Computed values

Compound & Case & Theory & Remark & Result \\
\hline
first transition state in the aqueous cleavage of the Ge-N bond of Ge(OH)3-NH2 (a cluster model of the oxidised surface of a nitride of Ge) by water & 3 further explicit waters, in pure water, associative path; at this point: Ge-O forms and 2 H transfers & ωB97M-V/SMD//B3LYP-D4 & - & Ge(central)–N(leaving) Wiberg index 0.48; intrinsic atomic orbital partial charge on the central germanium atom 1.68 e; leaving-nitrogen IAO charge -0.74 e; Wiberg bond index of the forming Ge–O bond 0.32 \\
4H-SiC (P63mc) with Al on 2.08% of the Si sites (1.0×10²¹ cm⁻³) & periodic array of neutral dopants, site beside 4 C (hexagonal), at the undoped r2SCAN lattice, site symmetry 3m, no spin-orbit coupling & LAK on r²SCAN geometries & the same calculation in HSE06 missed its lab check; another form is close in energy, and other methods may prefer it & optical effective mass along c of the undoped host in the rigid-band approximation at the same hole concentration 0.988 m0; Drude optical mass transverse to c for the rigid valence bands of the undoped host with the same number of holes 1.11 m0 \\